DFT results

Task: estimate the LAK result for cubic perovskite potassium tantalate.
Answer: calculated max. energy gap near EF 2.844 eV and calculated gap between the highest occupied and lowest unoccupied levels 2.844 eV
When KTaO3 (Pm-3m) is measured, the band gap is 3.6 eV (n-type).

Q: What does HSE03 give for titanium orthosilicate (space group P21, no. 4)?
A: The calculated max. energy gap near EF is 5.615 eV and the calculated gap between the highest occupied and lowest unoccupied levels is 5.615 eV.

Task: estimate the PBEsol0 result for a neutral vacancy on the O sublattice (V_O) (next to 5 Mg and 1 Mn) in Mg3MnO4 (space group C2/m, no. 12) (supercell of 32 atoms).
Answer: calculated max. energy gap near EF 3.167 eV, calculated gap between the highest occupied and lowest unoccupied levels 3.167 eV, net spin magnetization integrated over the cell 0.000 μB and max. atomic spin moment ms 4.202 μB

Task: estimate the PBE0 result for SnSi4C5 (space group R3m, no. 160).
Answer: calculated max. energy gap near EF 2.322 eV and calculated gap between the highest occupied and lowest unoccupied levels 2.322 eV

Q: What does HSE06@PBE give for a neutral In-on-Al antisite in InGa2AlO6 (space group R3) (40-atom cell)?
A: The calculated max. energy gap near EF is 4.227 eV and the calculated gap between the highest occupied and lowest unoccupied levels is 4.227 eV.

Q: What does r²SCANh give for a neutral F interstitial defect (F_i) in GaIn3O6 (space group R3, no. 146) (supercell of 40 atoms)?
A: The calculated max. energy gap near EF is 2.307 eV, the calculated gap between the highest occupied and lowest unoccupied levels is 0.000 eV, the net spin magnetization integrated over the cell is 1 μB and the max. atomic spin moment ms is 0.137 μB.

Q: What does HSE06@PBE give for a neutral Mg-on-Zn antisite (site 4 of 4) in Mg3Zn4O7 (space group R3m) (42-atom cell)?
A: The calculated max. energy gap near EF is 3.064 eV and the calculated gap between the highest occupied and lowest unoccupied levels is 3.064 eV.

Task: estimate the mBJ result for a substitutional N impurity at the C site (N_C) (4-fold site) in PbSi4C5 (space group I-4, no. 82) (with 5% nitrogen).
Answer: calculated max. energy gap near EF 2.766 eV and calculated gap between the highest occupied and lowest unoccupied levels 0.000 eV

Task: estimate the HSE result for a substitutional Ga impurity at the Mn site (Ga_Mn) in manganese sulfide (space group I-4m2, no. 119) (1 out of 16).
Answer: calculated max. energy gap near EF 2.472 eV, calculated gap between the highest occupied and lowest unoccupied levels 0.555 eV, net spin magnetization integrated over the cell 4 μB and max. atomic spin moment ms 4.255 μB

Task: estimate the GGA-PBEsol result for a neutral vacancy on the Mg sublattice (V_Mg) (4-fold site) in magnesium phosphide (space group P-3m1, no. 164) (supercell of 30 atoms).
Answer: calculated max. energy gap near EF 1.281 eV and calculated gap between the highest occupied and lowest unoccupied levels 0.000 eV
In the lab, undoped Mg3P2 (Ia-3) shows a band gap of 1.6 eV (approximate value).

Q: What does r²SCAN give for calcite-type scandium borate?
A: The calculated max. energy gap near EF is 4.892 eV and the calculated gap between the highest occupied and lowest unoccupied levels is 4.892 eV.

Task: estimate the HSE result for Sn2GeSiO8 (space group P2, no. 3).
Answer: calculated max. energy gap near EF 3.900 eV and calculated gap between the highest occupied and lowest unoccupied levels 3.900 eV

Q: What does HSE06@PBE give for a neutral vacancy on the S sublattice (V_S) (site 3 of 5) in Cd4HgS5 (space group Cm, no. 8) (supercell of 30 atoms)?
A: The calculated max. energy gap near EF is 1.413 eV and the calculated gap between the highest occupied and lowest unoccupied levels is 1.413 eV.

Q: What does GGA-PBEsol give for Ga substituting for Si in willemite-II Si3N4 (space group I-43d) (1 in 12)?
A: The calculated max. energy gap near EF is 3.848 eV and the calculated gap between the highest occupied and lowest unoccupied levels is 0.000 eV.
In experiments on undoped Si3N4 (amorphous), the band gap is 5.0 eV (approximate value).

Q: What does HSE give for a neutral vacancy on the Al sublattice (V_Al) (site 2 of 2) in Ga2AlP3 (space group P3m1, no. 156) (supercell of 48 atoms) (remark: doubtful: the moment doesn't fit the electron count, so bands are partly filled on this k-mesh)?
A: The calculated max. energy gap near EF is 1.112 eV, the calculated gap between the highest occupied and lowest unoccupied levels is 0.000 eV, the net spin magnetization integrated over the cell is 1.5 μB and the max. atomic spin moment ms is 0.278 μB.

Q: What does DFT-LDA give for a neutral vacancy on the As sublattice (V_As) (next to 1 Al and 3 Ga) in Ga2AlAs3 (space group Cm, no. 8) (supercell of 30 atoms) (remark: doubtful: the moment doesn't fit the electron count, so bands are partly filled on this k-mesh)?
A: The calculated max. energy gap near EF is 0.374 eV and the calculated gap between the highest occupied and lowest unoccupied levels is 0.000 eV.

Task: estimate the r²SCAN+rVV10 result for a substitutional Bi impurity at the Se site (Bi_Se) in YSeH (space group P-6m2, no. 187) (1 out of 8).
Answer: calculated max. energy gap near EF 1.706 eV and calculated gap between the highest occupied and lowest unoccupied levels 0.000 eV

Task: estimate the GGA-PBEsol result for a substitutional N impurity at the O site (N_O) (site 3 of 4) in ScInSi2O7 (space group C2, no. 5) (with 7.14% nitrogen).
Answer: calculated max. energy gap near EF 2.048 eV and calculated gap between the highest occupied and lowest unoccupied levels 0.582 eV

Task: estimate the HSE06@PBE result for Al substituting for Ga (site 2 of 3) in InGa3S4 (space group P3m1) (1 in 12).
Answer: calculated max. energy gap near EF 2.125 eV and calculated gap between the highest occupied and lowest unoccupied levels 2.125 eV

Q: What does HSE give for a neutral vacancy on the Sn sublattice (V_Sn) in a sheet of tin diselenide (+1.5% in-plane biaxial strain, 36-atom supercell)?
A: The calculated max. energy gap near EF is 1.078 eV and the calculated gap between the highest occupied and lowest unoccupied levels is 1.078 eV.

Q: What does GGA-PBEsol give for Ga substituting for Si (next to 4 Si) in GeSi3 (space group R3m) (under +1% of biaxial strain in the (0001) plane ({111} on the underlying cubic axes), 2.08% Ga)?
A: The calculated max. energy gap near EF is 0.320 eV and the calculated gap between the highest occupied and lowest unoccupied levels is 0.000 eV.

Task: estimate the GFN1-xTB (tight binding) result for a substitutional As impurity at the Ge site (As_Ge) (site 7 of 8) in Ge2Si (space group Pm, no. 6) (1 out of 16).
Answer: calculated max. energy gap near EF 0.226 eV and calculated gap between the highest occupied and lowest unoccupied levels 0.000 eV

Task: estimate the r²SCAN result for a substitutional Si impurity at the In site (Si_In) (4-fold site) in In2GaAlO6 (space group Cm, no. 8) (1 out of 6).
Answer: calculated max. energy gap near EF 2.411 eV and calculated gap between the highest occupied and lowest unoccupied levels 0.000 eV

Q: What does HSE give for neutral Se on the Sn site (Se_Sn) (next to 3 S and 3 Se) in HfSn2S4Se2 (space group P3m1, no. 156) (supercell of 36 atoms)?
A: The calculated max. energy gap near EF is 1.361 eV and the calculated gap between the highest occupied and lowest unoccupied levels is 1.361 eV.

Task: estimate the HSE06@PBE result for PbCdSeTe (space group R3m, no. 160) (at a (0001) biaxial strain of +3%, indices referred to the ordered structure's axes).
Answer: calculated max. energy gap near EF 0.464 eV and calculated gap between the highest occupied and lowest unoccupied levels 0.464 eV

Q: What does GGA-PBE give for Hf substituting for Sc in Y2ScInN4 (space group R-3m) (1 in 4)?
A: The calculated max. energy gap near EF is 0.747 eV and the calculated gap between the highest occupied and lowest unoccupied levels is 0.000 eV.

Task: estimate the BLYP result for GeSi2N4 (space group Pm, no. 6).
Answer: calculated max. energy gap near EF 3.854 eV and calculated gap between the highest occupied and lowest unoccupied levels 3.854 eV

Task: estimate the SCAN result for a substitutional Sb impurity at the Sn site (Sb_Sn) in SnSi5C6 (space group P3m1, no. 156) (1 out of 4).
Answer: calculated max. energy gap near EF 1.605 eV and calculated gap between the highest occupied and lowest unoccupied levels 0.000 eV

Q: What does PBE0 give for germanium nitride (space group I-43d, no. 220)?
A: The calculated max. energy gap near EF is 4.033 eV and the calculated gap between the highest occupied and lowest unoccupied levels is 4.033 eV.

Q: What does revTPSS give for a substitutional Al impurity at the Si site (Al_Si) in ZrSiC2 (space group R3m, no. 160) (1 out of 7)?
A: The calculated max. energy gap near EF is 1.034 eV and the calculated gap between the highest occupied and lowest unoccupied levels is 0.000 eV.

Q: What does r²SCAN+D3(BJ) give for Sn substituting for In in YSc2InN4 (space group I-4m2) (under -0.75% of biaxial strain in the (001) plane, 1 in 5)?
A: The calculated max. energy gap near EF is 1.185 eV and the calculated gap between the highest occupied and lowest unoccupied levels is 0.000 eV.

Task: estimate the GGA-PBE result for a neutral Sn-on-Hf antisite in HfSnO4 (space group Cmmm) (24-atom cell).
Answer: calculated max. energy gap near EF 1.977 eV and calculated gap between the highest occupied and lowest unoccupied levels 1.977 eV